{"formula": "HgCuAs", "sg": "P4/nmm", "case": "under 1.5 GPa", "xc": "DFT (PBEsol)", "V/N [Å3/atom]": 17.3}
{"formula": "RuNi6Al", "sg": "P4/mmm", "xc": "DFT (PBEsol)", "computed band gap [eV]": 0.00}
{"formula": "AlBNSb", "sg": "P-6m2", "xc": "PBE+D3(BJ)", "V/N [Å3/atom]": 16.1}
{"formula": "Eu2Cu2RuP4", "sg": "Ibam", "xc": "PBE+U", "V/N [Å3/atom]": 18.1}
{"formula": "Sc2GaAlO6", "sg": "R3", "xc": "DFT-LDA", "hole effective mass mh* harmonically averaged over directions [m0]": 1.587}
{"formula": "PtPd3CuAl3", "sg": "P4mm", "case": "(100) in-plane biaxial strain of -3.6%, no out-of-plane cell relaxation", "xc": "DFT (r2SCAN)", "electronic DOS in a window of about ±0.2 eV centered on the Fermi energy [states/eV per atom]": 0.300, "average in-plane normal stress (+ tensile, − compressive) [GPa]": -16.05}
{"formula": "B3V3N8", "sg": "P-6", "xc": "PET-OMAD-S (machine-learned potential)", "bulk modulus [GPa]": 211}
{"formula": "Cs2AuPBr6", "sg": "P4/mmm", "xc": "DFT (r2SCAN)", "remark": "doubtful: the k-mesh, or the interpolation on it, may be too coarse", "electronic DOS in a window of about ±0.2 eV centered on the Fermi energy [states/eV per atom]": 0.132}
{"formula": "LiBO2 (lithium metaborate)", "sg": "P2_1/c", "case": "under uniaxial strain of -0.75% in the [001] direction", "xc": "SevenNet-l3i5 (machine-learned potential)", "strain energy [meV atom⁻¹]": 0.072, "uniaxial stress (tension positive) [GPa]": -0.307}
{"formula": "KSrVO4 (potassium strontium vanadate)", "sg": "Pnma", "case": "-3% (100) biaxial strain", "xc": "rSCAN", "hole effective mass mh* harmonically averaged over directions [m0]": 2.064}
{"formula": "Ga2Al2SnO8", "sg": "C2/m", "case": "-1% biaxial strain in the (001) plane", "xc": "DFT (PBEsol)", "longest Al bond length in the first coordination shell [angstrom]": 2.017, "εzz (z normal to the (001) plane) [%]": 0.634}
{"formula": "ordered Mo0.5W0.5S2", "sg": "P-6m2", "xc": "PBE+D3(BJ)", "V/N [Å3/atom]": 17.3}